crystal & symmetry & system & functional & remark & result \\
\hline
Pd₃Eu & Pm3̄m & - & HSE06 & doubtful: it includes the strain energy of another functional's geometry & formation energy per atom -0.64 eV/atom \\
Ti4CoPd & P4/mmm & neutral Ti vacancy (13-fold site), 24-atom cell & PBEsol & - & electronic DOS in a window of about ±0.4 eV centered on the Fermi energy 1.083 states/eV per atom; degree of spin polarisation around EF -4.28 %; net spin magnetisation per cell 3.407 Bohr magnetons; largest local magnetic moment (spin contribution) 0.447 Bohr magnetons \\
ilmenite-type SnZnO₃ & - & Sn-site Se, site fraction 1/8 & r2SCAN & - & a-axis length 5.282 angstrom; unit-cell edge length c 14.17 angstrom; average of the 6 shortest interatomic distances from the doping site 2.118 angstrom; ΔV/V (per-atom volumes) 0.133 % \\
TaTe₂Br₂ & C2/m & - & r2SCAN & doubtful: it includes the strain energy of another functional's geometry & formation energy per atom -0.64 eV/atom \\
Rh₇Ba₃B₂ & C2/m & neutral Ba-site vacancy (20-fold site), 36-atom supercell & HISS & - & electronic DOS in a window of about ±0.4 eV centered on the Fermi energy 0.445 states/eV per atom \\
Nb2O2F3 & C2/c & - & PBEsol+DMFT & - & highest long-lived on-site d-electron moment in the paramagnetic (PM) phase 0.317 Bohr magnetons; largest instantaneous d-shell magnetic moment 1.404 Bohr magnetons \\
Co₃IrNb₂(101̄0) slab & P6₃/mmc & 12.3-Å-thick slab & LDA & - & electronic DOS in a window of about ±0.2 eV centered on the Fermi energy 1.302 states/eV per atom \\
Al6C3N2 & R-3m & W substituting for Al (next to 1 N), 1 in 24 & HSE06 & - & calculated gap between the highest occupied and lowest unoccupied levels 0.000 eV \\